First-principles data

compound & case & method & remark & PE gain (t = 26.7 fs) [eV] & PE gain (t = 34.1 fs) [eV] & PE gain (t = 40.5 fs) [eV] & PE gain (t = 46.9 fs) [eV] & PE gain (t = 87.4 fs) [eV] & PE gain (t = 451.8 fs) [eV] \\
\hline
hydroxylated monoclinic HfO2(-111) with 2.3 singly coordinated and 2.3 bridging OH groups per nm² & one impact of a neutral 50 eV Ar atom, incident along the normal, aimed at a point 0.1 Å from the highest Hf atom, on a line that passes 1.78 Å from O 0.7 Å below the top and 0.10 Å from Hf 1.7 Å below the top, slab at 0 K, depths below the host's highest atom, negative above it & r2SCAN molecular dynamics & the pseudopotentials make the closest collision's repulsion too high; the total energy wasn't well conserved; one trajectory, not a mean & 14.70 & 3.82 & 4.96 & 6.23 & 17.21 & 9.95 \\